[r2SCAN meta-GGA] amorphous InGaZnO4 of low density (5.53 g/cm³), In atom (bonded to 5 O; to 4 O without the defect; 3.10 Å from the defect) at interstitial H (charge -1; as a hydroxyl; nearest metals Ga at 2.4 Å, In at 2.6 Å, In at 2.7 Å, Ga at 2.7 Å and Ga at 2.9 Å) (remark: not checked against measurements; a learned potential made the glass; metals trap two of the electrons, and in HSE06 such forms are almost never as stable as charge +1; without the cell's charged background, about 0.2 eV higher per unit of positive charge; with the core hole its sign may differ): In 1s binding energy shift in the initial-state approximation, relative to the In mean in the pristine film = 0.06 eV, initial-state In 1s core-level binding energy shift relative to the same atom in the defect-free structure = -0.19 eV